Formula; System; Theory; Remark; Ferroelectric switching energy barrier [meV per formula unit]
wz-AlN:Sr,Zr with 8.33% Sr and 8.33% Zr as percentages of all cation sites; stress-free, single Al40Sr4Zr4N48 special quasirandom structure, lowest-barrier path found without constraints for polarization reversal in 48 formula units; DFT (r2SCAN); not checked against measurements; 71.7